Simulation summary

With DD-PBE0 on HSE06 geometries, we obtain for Hf on Al's site next to a vacancy of Al in wurtzite AlN (P63mc) (charge +1, spin 3/2, about Cs symmetry, nucleus: N with 3 Al at 1.87 to 1.89 Å, with the most spin, mean of 2 alike) (remark: the ground state is unsure) a ¹⁴N isotropic hyperfine coupling constant of 9.27 MHz, an axial part b of the ¹⁴N hyperfine interaction (A∥ = a$_{iso}$ + 2b) of 12.5 MHz, an e²Qq/h (¹⁴N) of 5.58 MHz and a Voronoi spin population of the atom of 0.835 electrons.